Calculated properties

With PBEsol, we obtain for Mn2Fe2Co10NiPd [I4/mmm] a lattice constant a of 4.985 Å, a lattice constant c of 13.91 Å, a density of 9.379 g/cm³, a mean distance to the nearest neighbour of 2.448 Å, a shortest distance from Mn to its first shell of neighbours of 2.436 Å and a longest distance from Mn to its first shell of neighbours of 2.493 Å.
With PBEsol, we obtain for Sr2RuNbO6 [C2/m] ([010] axis strained uniaxially by -2%) a lattice constant a of 9.731 Å, a lattice constant b of 5.467 Å, a lattice constant c of 5.676 Å, a density of 6.299 g/cm³, a mean distance to the nearest neighbour of 2.096 Å and a shortest distance from Nb to its first shell of neighbours of 1.968 Å.
With PBE, we obtain for BaYbPBr [R3m] ([0001] axis strained uniaxially by -3.6%) a lattice constant a of 4.486 Å, a lattice constant c of 21.74 Å, a density of 5.539 g/cm³, a mean distance to the nearest neighbour of 3.032 Å, a shortest distance from Yb to its first shell of neighbours of 2.902 Å and a longest distance from Yb to its first shell of neighbours of 3.197 Å.
Calculations on ordered In0.75Al0.25As [Cm] with LDA yield a lattice constant a of 13.87 Å, a lattice constant b of 4.185 Å, a lattice constant c of 7.243 Å, a density of 5.385 g/cm³, a mean distance to the nearest neighbour of 2.518 Å and a β of the conventional cell of 100.0 °.